First-principles data

WAlO4 (C2/m, #12), Ag_W defect, 1 out of 8; HSE06 hybrid DFT; computed largest spacing between adjacent energy levels near the Fermi level 1.664 eV; computed energy gap between occupied and unoccupied states 1.664 eV; M_tot per cell 1 μ_B; largest on-site spin moment 0.523 μ_B
Sr2OTe (Cmcm, #63), Br_Te defect, 1 out of 8; HSE06 hybrid DFT; computed largest spacing between adjacent energy levels near the Fermi level 2.105 eV; computed energy gap between occupied and unoccupied states 0.000 eV